Calculated properties

BaO$_{6}$SnZr$_{2}$ (space group Pmm2), (010) biaxial strain, ε = -2.4%
functional: MACE-MPA-0 (machine-learned potential)
mean atomic volume: 14.9 A^3/atom

BaO$_{6}$PbSnZr (space group Pmm2)
functional: DFT-PBE
mean atomic volume: 14.9 A^3/atom